Ba₈Bi₅Se (I4̄), neutral vacancy on the Bi sublattice (site 1 of 2), 28 atoms per supercell by r2SCAN+SOC -> electronic DOS in a window of about ±0.4 eV centered on the Fermi energy 0.127 states/eV per atom
Y₄SbAsSe₂ (P2/m) by MS0 -> electronic DOS in a window of about ±0.4 eV centered on the Fermi energy 0.350 states/eV per atom
Hf₁₀Ga₆C (P3̄1m), neutral antisite Hf on the Ga sublattice, 34 atoms per supercell by DFT (PBEsol) -> electronic DOS in a window of about ±0.4 eV centered on the Fermi energy 0.729 states/eV per atom
La₂Ir₄CuGa₃ (P4̄m2) by DFT (PBEsol) -> electronic DOS in a window of about ±0.4 eV centered on the Fermi energy 0.482 states/eV per atom